DFT results

According to transition-state theory on optB88-vdW//r2SCAN+rVV10, the reaction O-H* + WCl5 → O-WCl4* + HCl at a full inhibitor layer of (dimethylamino)trimethylsilane (bound by SiMe3(NMe2) + H* → SiC3H9* + C2H7N; 2.8 per nm²), less one molecule per cell, on amorphous SiO2 with 4.1 OH/nm² (1.45 nm² periodic slab, gas held at 10 Pa) (remark: not checked against measurements; from a constrained structure, not a true saddle; one patch of a glass that a learned potential made; the slab has a lower form; with estimated vibrations) has a log10 of the net rate per site in s⁻¹ at 250 °C, ignoring competing reactions of 1.1, a log10 of the net rate per site in s⁻¹ at 400 °C, ignoring competing reactions of 0.8 and a log10 of the net rate per site in s⁻¹ at 550 °C, ignoring competing reactions of 0.6.